When the reaction MoO2Cl2 → MoO2Cl* + Cl* at a full inhibitor layer of isopropanol (bound by iPrOH → C3H7O* + ½ H2; 3.9 per nm²), less one molecule per cell, on clean Mo(110) surface (1.54 nm² supercell, gas pressure 10 Pa) is calculated with transition-state theory on optB88-vdW//r2SCAN+rVV10 (remark: not checked against measurements; an upper limit; with estimated vibrations), the base-10 logarithm of the per-site net rate in s⁻¹ at 250 °C, assuming no competing reactions is 4.2, the base-10 logarithm of the per-site net rate in s⁻¹ at 400 °C, assuming no competing reactions is 4.2 and the base-10 logarithm of the per-site net rate in s⁻¹ at 550 °C, assuming no competing reactions is 4.1.
When SiBr* + H* → HBr* + Si* on Mo<sub>3</sub>Si (110), Si-terminated surface is calculated with RPBE//rev-vdW-DF2 (remark: not checked against measurements), the reaction energy with each species adsorbed separately is 0.88 eV.
We ran rev-vdW-DF2 on r2SCAN+rVV10 geometries on one CO molecule in organosilicate glass (SiCOH) with CH3/Si = 1/3 (Si<sub>30</sub>C<sub>10</sub>O<sub>55</sub>H<sub>30</sub> model) (at the bottleneck in one periodic cell, closest contact 2.41 Å between O of the gas and H of the glass, opening centred 1.69 Å from the nearest atom of the undisturbed structure) (remark: not checked against measurements; the glass is a bond-switching model; a lower site may be missing) and found that its migration energy E<sub>m</sub> (deepest site to the peak of the lowest-barrier path across the glass) is 0.78 eV.
When the gas-phase dissociative electron attachment e⁻ + AlHBr → AlBr⁻ + H is calculated with r2SCAN-D4//ωB97X-D3(BJ) (remark: not checked against measurements), the 0 K thermochemical threshold energy is 1.31 eV.
We ran B2GP-PLYP-D3(BJ)//ωB97X-D3(BJ) on the InF(OH) + OH dissociation channel of the isolated InF(OH)<sub>2</sub> molecule (remark: not checked against measurements) and found that its energy required to break the bond at T = 0 K is 3.45 eV.
We ran transition-state theory on r2SCAN+rVV10 on MoCl5 adsorbed on a full inhibitor layer of (dimethylamino)trimethylsilane (bound by SiMe3(NMe2) + H* → SiC3H9* + C2H7N; 2.5 per nm²), less one molecule per cell, on amorphous Si<sub>2</sub>N<sub>2</sub>O slab bearing NH<sub>2</sub> (1.7 nm⁻²), OH (3.4 nm⁻²) and NH (3.4 nm⁻²) (in-plane cell area 1.18 nm²) (remark: not checked against measurements; one patch of a glass that a learned potential made; the slab has a lower form; with estimated vibrations) and found that its activation energy of non-dissociative desorption at 400 °C (Arrhenius) is 0.58 eV, its log10(A<sub>des</sub> / s⁻¹) for molecular desorption at 400 °C is 16.5, its lg(k<sub>des</sub>/s⁻¹), molecular desorption, T = 250 °C is 10.9, its lg(k<sub>des</sub>/s⁻¹), molecular desorption, T = 400 °C is 12.2 and its lg(k<sub>des</sub>/s⁻¹), molecular desorption, T = 550 °C is 13.0.
We ran r2SCAN+rVV10//rev-vdW-DF2 on the reaction Si2H6* → SiH3SiH2* + H* on Si-terminated C54-TiSi2(111) precovered with 8.8 Si per nm² (1.36 nm² cell) (remark: not checked against measurements) and found that its reaction energy with each species adsorbed separately is -0.81 eV.
When one Cu adatom on the Rh(111) surface biaxially compressed by 3% is calculated with transition-state theory on PBEsol (remark: not checked against measurements), the hop frequency per pathway in the easiest direction at 25 °C is 2.6e+10 s⁻¹ and the hop frequency per pathway in the easiest direction at 100 °C is 6.2e+10 s⁻¹.
We ran PBEsol at r2SCAN's lattice on a carbon atom occupying an oxygen lattice site paired with a magnesium atom occupying a hafnium lattice site in ordered Hf<sub>0.5</sub>Zr<sub>0.5</sub>O<sub>2</sub> (No. 7) (polar orthorhombic phase, alternating Hf and Zr (001) planes, +2 charge state, 3-fold coordinated O site, C1 symmetry) and found that its average distance between the defect C atom and 2 neighboring O atoms is 1.313 angstrom.
We ran transition-state theory on RPBE//r2SCAN+rVV10 on the reaction GeH2(g) + Cl* → GeH2Cl* (insertion in a surface bond) at a surface Ge atom on Cl/Ge(001)-(2×1) (in-plane supercell area 2.56 nm²) (remark: not checked against measurements; a barrierless path may exist; a lower path may exist) and found that its log10 of the reaction rate per free site in s⁻¹ from the gas at 1 Torr and 300 °C is -0.5, its log10 of the reaction rate per free site in s⁻¹ from the gas at 1 Torr and 400 °C is -0.1 and its log10 of the reaction rate per free site in s⁻¹ from the gas at 1 Torr and 500 °C is 0.1.
We ran ωB97M-V//r2SCAN+rVV10 on the reaction Ga* + F* + H(Me2amd)(g) → Ga(Me2amd)* + HF(g) (Me2amd = N,N'-dimethylacetamidinate) at a top Ga atom (originally bonded to 3 F and 2 O) on fluorinated β-Ga<sub>2</sub>O<sub>3</sub> (010) surface with an F coverage of 11.6 nm⁻² (1.37 nm² slab cell) (remark: not checked against measurements; the surface is metastable, as it has a lower form) and found that its energy change on ligand uptake is -1.43 eV.
We ran r2SCAN meta-GGA on an O atom (neighbours In at 2.08 Å (which has 3 O), In at 2.12 Å (5 O), In at 2.29 Å (6 O); 2.53 Å from the defect) at an O vacancy (charge +1; the missing O was bonded to 4 In; nearest metals In at 1.7 Å, In at 2.4 Å, In at 2.5 Å, In at 2.8 Å and Zn at 3.6 Å) in amorphous indium-zinc oxide (2:1 In:Zn) (remark: a learned potential made the glass; it may ionize in a larger cell; this form is never the stable one in HSE06) and found that its s-like net spin within the atom's PAW radius is 0.003 electrons and its p-projected spin density integrated over the atomic PAW sphere is 0.061 electrons.
We ran ωB97X-D3(BJ) on gaseous SbF3 (name: antimony trifluoride) and found that its distance between the central Sb atom and a coordinating F atom is 1.888 angstrom and its F–Sb–F interatomic angle is 95 deg.
We ran ωB97M-V//ωB97X-D3(BJ) on gaseous CClI2⁺ (cation of: chlorodiiodomethyl radical) and found that its GS spin multiplicity is 1.
When a substitutional antimony impurity in C (No. 227) (defect charge +1, concentration 1e20 cm⁻³, carrier-phonon scattering not included) is calculated with PBEsol (partly with r2SCAN force constants) + T-matrix and Boltzmann transport (remark: the same calculation in r2SCAN missed its lab check on dopants that give free carriers; from a small supercell, whose images affect the defect strongly), the avg. phonon-defect scattering rate (ΔM only, f = 4 THz) is 7.3 ns⁻¹, the avg. phonon-defect scattering rate (ΔM only, f = 6 THz) is 150 ns⁻¹, the avg. phonon-defect scattering rate (ΔM only, f = 8 THz) is 780 ns⁻¹, the avg. phonon-defect scattering rate (ΔM only, f = 12 THz) is 96 ns⁻¹, the avg. phonon-defect scattering rate (ΔM only, f = 16 THz) is 59 ns⁻¹ and the avg. phonon-defect scattering rate (ΔM only, f = 24 THz) is 80 ns⁻¹.
We ran DFT (PBEsol) on the band of the antisymmetric C-H stretch of CH3 bonded to N (the higher in wavenumber of 2 such; 2 modes per cell) at the reacting site after the step O-H* + SiMe2(NMe2)2 → O-SiMe2(NMe2)* + HNMe2 on hydroxylated α-Al<sub>2</sub>O<sub>3</sub>(0001) with a bridging OH density of 15.3 nm⁻² (1.4 nm² per periodic cell) (remark: such values missed their lab check in r2SCAN+rVV10; the product may have lower forms) and found that its mean harmonic wavenumber weighted by IR intensity is 3029 cm-1.
We ran HSE06 hybrid DFT on nitrogen incorporated in place of oxygen in an amorphous In-Ga-O network (In-to-Ga ratio of 3 to 1) (O site, first coordination shell in the undefected structure: 3 In at 2.14, 2.19, 2.28 Å) (remark: a learned potential made the glass; not checked against measurements, and a related check on crystals missed; the RPA puts such levels lower in energy; one site in one model) and found that its (+1/-1) thermodynamic transition level below the conduction band edge is 0.28 eV.
We ran rev-vdW-DF2 on the band of the rock of SiH2 bonded to Ge and Si (mixed with the rock of SiH3 bonded to Si; one mode per cell) at the reacting site after the step Si2H6(g) → Si2H5* + H* (at two bonded surface atoms (bare Ge and bare Ge)) on otherwise H-covered Si(110) (1.3 nm² cell) (remark: not checked against measurements; the product may have lower forms; less sure, as it couples to atoms that were held) and found that its infrared band strength per cell for out-of-plane polarisation is 0.6 km/mol.
When the etch step (*Si)GeF3 + HF(g) → *SiH + GeF4(g) (HF breaking the last Ge-Si back bond; once the site has reacted with 2 HF) on Si<sub>0.5</sub>Ge<sub>0.5</sub>(100) 2×1 with a single H bonded to each dimer atom (initial Ge site coordination: 3 F at 1.72/1.74/1.74 Å + 1 Si at 2.39 Å, A<sub>cell</sub> = 1.22 nm²) is calculated with r2SCAN+rVV10 (remark: not checked against measurements; one random arrangement of the alloy), the E<sub>ads</sub> of the reactant prior to reaction (more negative = stronger binding) is -0.42 eV, the energy of the separated products relative to the separated reactants is 0.25 eV, the ΔE<sub>rxn</sub> (separated reactants → adsorbed products, before desorption) is -0.10 eV and the product desorption energy is 0.35 eV.
When the gas-phase reaction e + C<sub>2</sub>H<sub>5</sub>F → CH<sub>3</sub>⁺ + CH<sub>2</sub>F + 2e (parent molecule: fluoroethane) is calculated with ωB97M-V//ωB97X-D3(BJ), the 0 K thermochemical threshold energy is 13.68 eV.
When PF<sub>2</sub> adsorbed on the Ni/Si-terminated NiSi(111) surface is calculated with optB88-vdW//rev-vdW-DF2 (remark: the same calculation in rev-vdW-DF2 missed its lab check), the formation energy w.r.t. HF(g) + PH<sub>3</sub>(g) + H<sub>2</sub>(g) is -1.64 eV.
When Cl adatom overlayer on Ni(111) (slab cell with a surface area of 0.85 nm²) is calculated with rev-vdW-DF2 (remark: not checked against measurements; lies above a mixture of thinner and denser layers in rev-vdW-DF2), the average formation energy per adsorbed species at 11.8 per square nanometre, relative to Cl<sub>2</sub> in the gas phase is -1.30 eV.
When H<sub>i</sub> migration in zirconium nitride (ZrN) (No. 225) (tunneling neglected, 1 bar H<sub>2</sub>, assuming a dilute solution and no compound formation) is calculated with RPBE + harmonic transition-state theory on rescaled r2SCAN geometries and vibrations (remark: not checked against measurements), the log10 P (permeability in atoms/m/s, T = 100 °C) is -18.3, the log10 P (permeability in atoms/m/s, T = 400 °C) is -1.3 and the log10 P (permeability in atoms/m/s, T = 800 °C) is 6.6.
We ran r2SCAN+rVV10 on the reaction [C7H18NSi]* + Hf(NMe2)4 → NMe2* + [C7H18NSi]Hf(NMe2)3* (Hf(NMe2)4 = tetrakis(dimethylamido)hafnium) at a full inhibitor layer of (diethylamino)trimethylsilane (bound by SiMe3(NEt2) → SiC7H18N* + ½ H2; 2.0 per nm²) on bare W(110) (1.48 nm² cell) (remark: not checked against measurements; an unconfirmed saddle) and found that its apparent barrier (transition state vs. separated reactants) is 1.58 eV and its activation energy E<sub>a</sub> referenced to the adsorbed state is 2.42 eV.